First-principles data

r2SCAN run on amorphous mixed oxide of indium, gallium and zinc in the atomic proportions 3:2:1, O atom (bonded to 1 In and 2 Ga; 2.70 Å from the defect) at an O vacancy (charge +2; the missing O was bonded to 2 In and 1 Ga; nearest metals In at 2.2 Å, Ga at 2.3 Å, In at 2.6 Å, In at 3.0 Å and Ga at 3.4 Å) (remark: such values missed their lab check; a learned potential made the glass) finished: ¹⁷O NMR quadrupolar coupling parameter C_Q = 5.54 MHz, EFG asymmetry parameter η = 0.57
harmonic transition-state theory on optB88-vdW//rev-vdW-DF2 run on loss of one H atom from adsorbed BHCl to the Rh(111) surface, leaving BCl* and H* (remark: the same calculation in rev-vdW-DF2 missed its lab check on barriers; the saddle is mainly another motion than the bond's breaking) finished: lg(k_fwd/s⁻¹) at 200 °C = 12.4, lg(k_fwd/s⁻¹) at 300 °C = 12.5, lg(k_fwd/s⁻¹) at 400 °C = 12.5, log10(k_rev/s⁻¹) at 300 °C, per site at unit coverages = 4.8
r2SCAN+rVV10 run on freestanding (100)-oriented monoclinic ZrO2 (P21/c) thin film with a thickness of 6 cation layers, 2 HF adsorbed on each surface per 28 Å² cell (remark: not checked against measurements) finished: mean F–cation distance for F atoms bonded to 1 cation at the surface = 1.94 angstrom, average Bader charge q(F) at surface sites with 1 nearest-neighbour cation = -0.71 e, average bond length d_avg of surface O coordinated to 4 metal atoms = 2.19 angstrom, average Bader charge on surface O atoms bonded to 4 cations = -1.35 e, average M–OH bond length for surface OH coordinated to 2 cations = 2.15 angstrom, ⟨q_Bader⟩ of μ_2-OH at the surface = -0.66 e
PBEsol on rescaled r2SCAN geometries run on elemental ruthenium (Ru) (space group P6_3/mmc), freestanding 1.17-nm-thick (10-10)-oriented thin film, 10-atomic-layer film, two Ru-terminated surfaces, each with a first interlayer distance of 0.78 Å as cleaved, 8.7 N adatoms per nm² in an ordered array on the upper one (remark: not checked against measurements) finished: nitrogen adsorption energy ΔE_ads per adatom (referenced to ½ N2, negative if favorable, without zero-point correction) = -0.64 eV
r2SCAN+rVV10 run on T-phase (P42/nmc) Hf0.5Zr0.5O2 (110) film with 6 layers of metal ions and vacuum on both sides, hkl relative to a 3.6 Å × 3.6 Å × 5.2 Å cell, alternating Hf and Zr cation planes, each surface covered with 2 HCl per 26 Å² cell (remark: not checked against measurements; it may have no barrier to the lower form; only metastable) finished: surface energy (mean of both faces, relative to the crystal and free HCl at 0 K) = -0.01 J m⁻², energy measured from the monoclinic (P21/c) bulk and a reservoir of free HCl at 0 K = 92.4 meV per cation, [E(slab + n HCl) − E(bare slab) − n E(HCl)]/n = -1.802 eV, energy relative to the most stable structure found for this film = 88 meV per cation
HSE06 on r2SCAN+rVV10 geometries run on polar o-HfO2 with 6.25% of the cations replaced by Al and 1.56% of the O sites left vacant as compensation, zero external stress, one special quasi-random Hf30Al2O63 cell, domain-wall-free switching with interchange of the spacer and polar layers (remark: another path to the same state is lower) finished: computed bandgap energy (at the transition state) = 5.28 eV
optB86b-vdW on r2SCAN geometries run on elemental tantalum (Ta) (space group P4_2/mnm), migration of the Si interstitial (remark: not checked against measurements) finished: solution energy at the highest saddle point, relative to bulk Si = 2.30 eV
a collision-limit estimate on CCSD(T)//PBE0-D3(BJ) run on gas-phase reaction Ag(hfac)(N2) → Ag(hfac) + N2, hfac: hexafluoroacetylacetonato (remark: not checked against measurements; at the collision or kT/h limit) finished: upper limit of log10 k∞ (k∞ in s⁻¹) at 300 °C = 13.1, upper limit of log10 k∞ (k∞ in s⁻¹) at 400 °C = 13.1